First-principles data

Q: What does harmonic transition-state theory on rev-vdW-DF2 give for the dissociation of adsorbed Mo(N(CH3)2)4 into adsorbed Mo(N(CH3)2)3 and adsorbed N(CH3)2 on Mo(321) carrying 5.4 Si atoms per nm² (supercell area of 1.67 nm²) (remark: this method missed its lab check on clean surfaces' barriers; the barrier may be too high, as the path starts above the reactants' lowest state; only an estimate, as no saddle converged; may be too fast, as any rise to the separated fragments isn't counted)?
A: The log10(k_1/s⁻¹), forward step, T = 200 °C is 5.4, the log10(k_1/s⁻¹), forward step, T = 300 °C is 6.8, the log10(k_1/s⁻¹), forward step, T = 400 °C is 7.8 and the log10 of the probability of reaction per surface impingement from the gas at 300 °C is -1.1.

Task: estimate the RPBE result for an isolated W adatom on Ru(0001) with 25% Sb in the top layer (remark: the same calculation in r2SCAN+rVV10 missed its lab check on metal adatoms; the adatom is metastable, as it's lower once it enters or rearranges the surface; the added element's arrangement is assumed).
Answer: adatom adsorption energy, E_ads = E(slab+atom) − E(slab) − E(atom) -5.455 eV

Q: What does ωB97M-V/SMD//B3LYP-D4 give for H3PO4 attack on a Ge(OH)-OGeOH cluster representing GeO with Ge–O bond rupture in aqueous medium (3 extra explicit H2O, [etchant] = 1 M, associative pathway) (remark: this method missed its lab check; counts from a minimum that may not be reached; rough, as its top isn't a saddle)?
A: The Gibbs free energy barrier at 25 °C (largest rise from the reactants or any preceding minimum, including off-path minima) is 28.2 kJ/mol, the decadic logarithm of the Eyring–Polanyi rate per bond in s⁻¹ at 25 °C with etchant at 1 mol dm⁻³ is 7.8 and the Eyring log(k_2/M⁻¹ s⁻¹) per bond at 25 °C and infinite dilution is 9.8.

Q: What does r²SCAN on r²SCAN+rVV10 geometries give for a B atom (in a molecule with no bond to the surface; bonded to 3 N) of intact adsorbed B(NMe2)3 on (101)-oriented α-cristobalite SiO2 with a single-silanol surface concentration of 4.9 × 10¹⁴ cm⁻² (0.61 nm⁻² coverage)?
A: The ground-state partial charge on B from Bader analysis is 2.21 e, the net Bader charge of the core-ionized boron atom, core-hole charge included is 1.41 e and the Bader electrons gained by the adsorbate upon core-hole creation (overestimates the charge transfer) is 0.07.